{"formula": "O-deficient site (V_O) with added S close to the a-SiO2/a-InGaZnO4 interface", "case": "z = 6.4 Å into amorphous InGaZnO4, with z = 0 at interface 1", "xc": "DFT (r2SCAN)", "remark": "one site in one model; the glass itself may hold the carrier; the passivant doesn't stay bonded at the defect; includes a wider rearrangement of the stack; an unsure charge correction; the same calculation in HSE06 missed its lab check", "+6/+4 CTL referenced to the VBM of amorphous InGaZnO4 [eV]": 0.88}
{"formula": "C replacing O, plus added H, near the interface of an amorphous Al2O3 layer on amorphous InGaZnO4", "case": "z = 3.5 Å into amorphous InGaZnO4, with z = 0 at interface 2", "xc": "DFT (r2SCAN)", "remark": "one site in one model; the glass itself may hold the carrier; the passivant doesn't stay bonded at the defect; includes a wider rearrangement of the stack; an unsure charge correction; the same calculation in HSE06 missed its lab check", "+7/+5 CTL referenced to the VBM of amorphous InGaZnO4 [eV]": 1.50}